- alpha-aluminium oxide, Ge_{Al}–C_{Al} complex, charge -1, spin 1/2, about C3 symmetry, nucleus: O with 4 Al at 1.89 to 2.00 Å, 2.67 Å from the atom with the most spin, mean of 3 alike: HSE06 hybrid DFT (remark: this charge is never the stable one) isotropic ¹⁷O hyperfine coupling a -36.6 MHz, axial ¹⁷O hyperfine coupling b (A∥ = a + 2b) -6.42 MHz, quadrupole coupling eQVzz/h of ¹⁷O 2.11 MHz, field-gradient asymmetry η 0.38, net spin on the atom (in its Voronoi cell) 0.051 electrons, net s spin on the atom (in its PAW sphere) 0.004 electrons
- baddeleyite-type hafnium dioxide, Si_{Hf}–Nb_{Hf} complex, charge -1, spin 1, about C1 symmetry, nucleus: O with 1 Si at 1.86 Å, 2 Hf at 2.23 to 2.36 Å and 1 Nb at 2.24 Å, 2.24 Å from the atom with the most spin: PBEsol on HSE06 geometries isotropic ¹⁷O hyperfine coupling a -3.13 MHz, axial ¹⁷O hyperfine coupling b (A∥ = a + 2b) 1.29 MHz, quadrupole coupling eQVzz/h of ¹⁷O -3.69 MHz, net spin on the atom (in its Voronoi cell) 0.051 electrons
- m-zirconium oxide, Vac_{O}–Ta_{Zr} complex, charge 0, spin 1/2, on the O site with 4 Zr at a mean 2.21 Å, about C1 symmetry, nucleus: O with 3 Zr at 2.16 to 2.27 Å and 1 Ta at 2.22 Å, 2.22 Å from the atom with the most spin: DD-PBE0 on HSE06 geometries isotropic ¹⁷O hyperfine coupling a 0.60 MHz, axial ¹⁷O hyperfine coupling b (A∥ = a + 2b) -2.79 MHz, quadrupole coupling eQVzz/h of ¹⁷O -1.47 MHz, net spin on the atom (in its Voronoi cell) 0.038 electrons